First-principles data

| Formula | Functional | Remark | Result |
|---|---|---|---|
| Pb_1 on clean InP(110) | rev-vdW-DF2 | the same calculation in r2SCAN+rVV10 missed its lab check on barriers | hopping diffusion barrier in the easiest direction 0.412 eV; hopping diffusion barrier in the second easiest direction 0.969 eV |
| single V atom adsorbed on Hf(0001) | DFT-PBEsol | the same calculation in r2SCAN+rVV10 missed its lab check on barriers | hopping diffusion barrier in the easiest direction 0.015 eV |
| isolated Pt adatom on a 1T-PtS2 monolayer | HSE06//r2SCAN+rVV10 | the same calculation in r2SCAN+rVV10 missed its lab check on barriers | hopping diffusion barrier in the easiest direction 0.220 eV |
| single O atom adsorbed on Al(100) | DFT-PBEsol | the same calculation in r2SCAN+rVV10 missed its lab check on barriers; the adatom is metastable, as it's lower once it enters or rearranges the surface; it may sink or react before it hops; the adatom is partly embedded, or the surface buckles under it | hopping diffusion barrier in the easiest direction 0.347 eV |
| single N atom adsorbed on Mo(211) | DFT-PBEsol | the same calculation in r2SCAN+rVV10 missed its lab check on barriers | hopping diffusion barrier in the easiest direction 0.659 eV; hopping diffusion barrier in the second easiest direction 1.106 eV |
| a single H adatom on monolayer MoTe2 | r2SCAN+rVV10 | this method missed its lab check on barriers; the program warned about an electronic state; may depend on the cell and k-mesh | hopping diffusion barrier in the easiest direction 1.051 eV |
| a single Re adatom on bare α-Al2O3(0001) | r2SCAN+rVV10 | this method missed its lab check on barriers | hopping diffusion barrier in the easiest direction 0.240 eV |
| a single V adatom on bare NiSi(010), in the setting Pnma, whose b is the shortest axis | RPBE | the same calculation in r2SCAN+rVV10 missed its lab check on barriers; the adatom is metastable, as it's lower once it enters or rearranges the surface; probably depends on the cell's size; functionals disagree on its spin; the thin slab distorts; the surface is metastable, as it has a lower form | hopping diffusion barrier in the easiest direction 1.308 eV; hopping diffusion barrier in the second easiest direction 1.909 eV |
| single B atom adsorbed on Ir(100) | DFT-PBEsol | the same calculation in r2SCAN+rVV10 missed its lab check on barriers | hopping diffusion barrier in the easiest direction 1.804 eV |
| single Ni atom adsorbed on Rh(100) | DFT-PBEsol | the same calculation in r2SCAN+rVV10 missed its lab check on barriers | hopping diffusion barrier in the easiest direction 0.835 eV; barrier for exchange with a surface atom 1.358 eV |
| Co monomer on Ru(0001) with a quarter of the first-layer atoms replaced by Cr | RPBE | not checked against measurements; a lower route may have been missed; the added element's arrangement is assumed | hopping diffusion barrier in the easiest direction 0.370 eV |
| a single Zr adatom on bare MgO(100) | HSE06//r2SCAN+rVV10 | the same calculation in r2SCAN+rVV10 missed its lab check on barriers; functionals disagree on its spin | hopping diffusion barrier in the easiest direction 0.662 eV |
| a single Pd adatom on bare InAs(110) | DFT-PBEsol | the same calculation in r2SCAN+rVV10 missed its lab check on barriers; the adatom is metastable, as it's lower once it enters or rearranges the surface; it may sink or react before it hops; it lies within the top layers, so is no ordinary adatom | hopping diffusion barrier in the easiest direction 0.277 eV; hopping diffusion barrier in the second easiest direction 1.237 eV |
| isolated Ge adatom on Cl-terminated Si(100)-(2×1) (one Cl per dimer atom) | DFT-PBEsol | the same calculation in r2SCAN+rVV10 missed its lab check on barriers; the adatom is metastable, as it's lower once it enters or rearranges the surface; it may sink or react before it hops | hopping diffusion barrier in the easiest direction 1.371 eV |
| a single Mn adatom on Re(0001) | RPBE | the same calculation in r2SCAN+rVV10 missed its lab check on barriers | hopping diffusion barrier in the easiest direction 0.092 eV |
| a single Cu adatom on two layers of pseudomorphic Ru on Pt(111) | RPBE | not checked against measurements; the added element's arrangement is assumed | hopping diffusion barrier in the easiest direction 0.097 eV |
| single Fe atom adsorbed on Zn(0001) | RPBE | the same calculation in r2SCAN+rVV10 missed its lab check on barriers | hopping diffusion barrier in the easiest direction 0.150 eV; barrier for exchange with a surface atom 0.505 eV |
| Cu monomer on Ta(110) with a quarter of the first-layer atoms replaced by Mn | r2SCAN+rVV10 | not checked against measurements; the clean slab's structure differs between functionals; the added element's arrangement is assumed | hopping diffusion barrier in the easiest direction 0.536 eV; barrier for exchange with a surface atom 1.338 eV |
| single Pt atom adsorbed on the Cu(110) surface at a biaxial tensile strain of 1.5% | r2SCAN+rVV10 | not checked against measurements | hopping diffusion barrier in the easiest direction 0.503 eV; hopping diffusion barrier in the second easiest direction 2.051 eV; barrier for exchange with a surface atom 0.359 eV |
| single Zr atom adsorbed on Nb(110) | DFT-PBEsol | the same calculation in r2SCAN+rVV10 missed its lab check on barriers | hopping diffusion barrier in the easiest direction 0.170 eV |
| single Pd atom adsorbed on Ti(0001) | RPBE | the same calculation in r2SCAN+rVV10 missed its lab check on barriers | hopping diffusion barrier in the easiest direction 0.179 eV |
| single Sn adatom on θ-TaN(0001) carrying a complete NH layer on the next N sites | rev-vdW-DF2 | the same calculation in r2SCAN+rVV10 missed its lab check on barriers; an idealized termination | hopping diffusion barrier in the easiest direction 0.381 eV |
| isolated Al adatom on a 1T-HfS2 monolayer | HSE06//r2SCAN+rVV10 | the same calculation in r2SCAN+rVV10 missed its lab check on barriers; the program warned about an electronic state; may depend on the cell and k-mesh | hopping diffusion barrier in the easiest direction 0.144 eV |
| single Ta atom adsorbed on Ni(100) | r2SCAN+rVV10 | this method missed its lab check on barriers | hopping diffusion barrier in the easiest direction 1.049 eV; barrier for exchange with a surface atom 1.120 eV |